DFT results

clean MgO(100) surface, ligand transfer O* + SOBr2 → O-SOBr* + Br*, which hands Br to a top Mg atom (originally bonded to 5 O), 1.41 nm² cell; rev-vdW-DF2//r2SCAN+rVV10 (remark: not checked against measurements); initial-state adsorption energy E_ads (negative values indicate binding): -1.45 eV
a Ga vacancy with added 3 H near the interface of amorphous SiO2 on amorphous InGaZnO4, 2.6 Å into the amorphous InGaZnO4 from interface 1; HSE06 (remark: one site in one model); integrated spin density in charge state 0: 0.00 μB
polar orthorhombic (Pca21) Hf0.75Zr0.25O2 with Ba on 3.12% of the cation sites and compensating vacancies on 1.56% of the O sites, stress-free, one quasi-random Hf23Zr8BaO63 cell, uniform polarization reversal through the tetragonal structure; PBEsol (remark: not checked against measurements); polarization switching barrier: 69.7 meV per formula unit; reaction energy of polarization switching, E_final − E_initial, without dopant rearrangement: 45.7 meV per formula unit; half the switched polarization along c: 49.1 μC/cm2
initially clean Al(100) after adsorption of 3.1 S atoms per nm², reaction 1/2 S2(g) → S(surface), 1.27 nm² cell; rev-vdW-DF2//r2SCAN+rVV10 (remark: r2SCAN+rVV10 missed its lab check; a rebuilt layer, which a real surface needn't reach); average ΔE of reaction over the coverage range from zero to the present coverage: -2.63 eV; incremental reaction energy, averaged from 0.8 per nm² up to this coverage: -2.68 eV
SnF4(001), reaction Sn* + 4 F* + 2 Hacnac(g) → Sn vacancy + SnF2(acnac)2(g) + 2 HF(g) (acnac = 4-iminopent-2-en-2-olate) at a top Sn atom (originally bonded to 6 F), 1.65 nm² cell; HSE06-D3(BJ)//r2SCAN+rVV10 (remark: r2SCAN+rVV10 missed its lab check on which materials etch); overall reaction energy per atom removed: 2.99 eV
vanadium nitride (VN) (P-6m2), vacancy-mediated indium diffusion, starting from In on N's site and a vacancy of N, whose lowest pair has In moved to V's site; PBEsol on r2SCAN geometries (remark: not checked against measurements; a structure wasn't relaxed in its final electronic state; the host rearranges differently round the pair and the lone vacancy); solute–vacancy binding enthalpy at 0 K (positive when the pair is bound): 1.22 eV
TiC(100)-supported Zn_3 cluster (bare support), unreacted with the surface; PBEsol (remark: the same calculation in r2SCAN+rVV10 missed its lab check); heaped or upright minus flat-lying energy difference: 0.33 eV
CH3N(CH)CH2CN(CH)CH3(a) → CH3N(C)CH2CN(CH)CH3(a) + H(a) on the Co(0001) facet; harmonic transition-state theory on optB88-vdW//rev-vdW-DF2 (remark: the same calculation in rev-vdW-DF2 missed its lab check on barriers; the program warned about an electronic state); lg(k_fwd/s⁻¹) at 200 °C: 12.6; lg(k_fwd/s⁻¹) at 300 °C: 12.8; lg(k_fwd/s⁻¹) at 400 °C: 13.0; log10 of the reverse rate constant in s⁻¹ at 300 °C, per site at unit coverages: 7.4
clean anatase-TiO2(101) slab, C atom (bonded to H, N and C; one of 2 alike) of intact adsorbed pyrrole, coverage 0.86 per nm²; PBEsol ΔSCF on r2SCAN+rVV10 geometries (remark: not checked against measurements); core-level C 1s binding-energy shift (relative to C bonded to H, N and C in gaseous pyrrole): -0.46 eV
amorphous mixed oxide of indium, gallium and zinc in the atomic proportions 3:2:1, Ga atom (bonded to 4 O; 3.49 Å from the defect) at an O vacancy (charge +2; the missing O was bonded to 1 In, 1 Ga and 1 Zn; nearest metals Ga at 2.2 Å, In at 2.5 Å, Zn at 2.6 Å, In at 3.1 Å and Ga at 3.5 Å); r²SCAN (remark: such values missed their lab check; a learned potential made the glass); C_Q(⁷¹Ga): -23.6 MHz; η_Q: 0.18
bare wurtzite ZnO(10-10) surface, surface Zn atom (bonded to 3 O, and to S of the adsorbate; level with the adsorbate-free surface's top heavy atom) beside intact adsorbed EtSH, coverage 0.75 per nm²; HSE06 ΔSCF on r2SCAN+rVV10 geometries (remark: its lab check passed, but had no case like this; its calibration, in a metal, may not carry over; at best metastable, as a reacted form is lower); Zn 2p3/2 BE (vs. E_vac of the adsorbate-free surface, one-point calibration to experiment): 1026.50 eV
the aqueous cleavage of the Si-N bond of SiF3-NHSi(CH3)3 (a cluster model of SiCN) by HF2⁻, 3 further explicit waters, etchant at 1 mol/L, associative path; ωB97M-V/C-PCM//B3LYP-D4 (remark: this method missed its lab check; in ωB97M-V/SMD it lies below a neighboring minimum, so is no barrier from that side); G_rel of the Si–F bond-forming, H-transfer transition state TS1 (25 °C, zero at separated reactants): 35.4 kJ mol⁻¹